| Crystal | Space group | Case | Functional | Remark | Result |
|---|---|---|---|---|---|
| HfAu4Al3 | R-3m | - | r²SCAN | - | main component Vzz of the EFG tensor at Hf 1.22 ×10²¹ V/m²; absolute value of eQV_zz/h at the hafnium nucleus 99.8 MHz; frequency of the uppermost Hf NQR line 21.4 MHz |
| Bi2Ge3S6 | R3m | electrons | HSE06 + SOC | - | (PF/τ)_max (300 K) 0.85 ×10¹⁰ W/(m K² s); (PF/τ)_max (600 K) 1.3 ×10¹⁰ W/(m K² s); (PF/τ)_max (900 K) 1.4 ×10¹⁰ W/(m K² s) |
| W3MoSe4S4 | P3m1 | electrons | HSE06 + SOC | - | (PF/τ)_max (300 K) 8.7 ×10¹⁰ W/(m K² s); (PF/τ)_max (600 K) 18 ×10¹⁰ W/(m K² s); (PF/τ)_max (900 K) 35 ×10¹⁰ W/(m K² s) |
| NiGaTeO₆ | #163 | - | r²SCAN+U shifted to the HSE06 gap | - | refractive index at a wavelength of 589 nm 1.31 |
| film of Al₀.₇Ca₀.₃O₁.₃₅ on 3C-SiC | - | - | r²SCAN | a learned potential made the glass; this method failed its lab check | insulator mass density ρ 2.845 g/cm^3; ε∞ of the gate dielectric 2.716 |
| NiAs₂O | #12 | - | r²SCAN | - | average Bader charge of Ni 0.96 e; average Bader charge of As 0.03 e; average Bader charge of O -1.03 e |
| Sr8Cu3In4N5 | Immm | electrons | r²SCAN + SOC | The undoped crystal's own electrons and holes change the coefficient by 10 μV/K or more up to 10²¹ per cm³ at 300 K, up to 10²¹ at 600 K and up to 10²¹ at 900 K, and the second set's often at heavier doping and lower temperature too. Those values, of which some even have their sign reversed, hang on the overlap, and on giving electrons and holes the same relaxation time. r2SCAN can close a real gap | Seebeck coefficient α for a doping density of 1e+18/cm³ at 600 K -4 μV/K; Seebeck coefficient α for a doping density of 1e+19/cm³ at 600 K -4 μV/K; Seebeck coefficient α for a doping density of 1e+20/cm³ at 600 K -5 μV/K |
| YAlTeO6 | P-31c | holes | HSE06 + SOC | - | Seebeck coefficient α for a doping density of 1e+18/cm³ at 900 K 888 μV/K; Seebeck coefficient α for a doping density of 1e+19/cm³ at 900 K 689 μV/K; Seebeck coefficient α for a doping density of 1e+20/cm³ at 900 K 491 μV/K; Seebeck coefficient α for a doping density of 1e+21/cm³ at 900 K 294 μV/K |
| CaLa₄Zn | #123 | - | r²SCAN | - | absolute value of eQV_zz/h at the zinc nucleus 4.56 MHz; frequency of the uppermost Zn NQR line 1.33 MHz |
| Ba2GaGeN | P21/m | La on Ba's site, site 2e at 0.2 0.25 0.96, in the growth that favours it most | r²SCAN+rVV10 with HSE06 band edges | further charges may be stable | E_form (EF at midgap) 0.09 eV |
| Ru₅IrGa₆ | #71 | - | r²SCAN | - | main component Vzz of the EFG tensor at Ir -1.68 ×10²¹ V/m²; Ir quadrupolar asymmetry parameter ηQ 0.84; absolute value of eQV_zz/h at the iridium nucleus 33.2 MHz; frequency of the uppermost Ir NQR line 18.4 MHz |
| Cu₂GeO₃ | #9 | holes | HSE06 + SOC | - | Seebeck coefficient α for a doping density of 1e+18/cm³ at 300 K 699 μV/K; Seebeck coefficient α for a doping density of 1e+19/cm³ at 300 K 500 μV/K; Seebeck coefficient α for a doping density of 1e+20/cm³ at 300 K 302 μV/K; Seebeck coefficient α for a doping density of 1e+21/cm³ at 300 K 112 μV/K |
| Mg₆CdZnO₈ | #123 | antisite cadmium on the zinc sublattice (Cd_Zn), growth conditions most conducive to defect formation | r²SCAN with HSE06 band edges | - | E_form (EF at midgap) 0.90 eV |
| CrFe₁₄Co | #65 | - | r²SCAN + SOC | - | local orbital moment on Cr for spin quantisation along the c axis -0.019 μB; Cr orbital magnetic moment (spin quantization axis along a) -0.017 μB |
| Ba3SrO4 | Cmmm | interstitial Ba | r²SCAN with HSE06 band edges | further charges may be stable | (2+/+) level relative to the valence band maximum 3.39 eV; (2+/+) level's depth below the conduction band minimum 0.01 eV |
| NaBeSb | #194 | - | HSE06 + SOC | - | σ/τ (undoped, 600 K) 4.8e-05 ×10¹⁸ per Ω m s |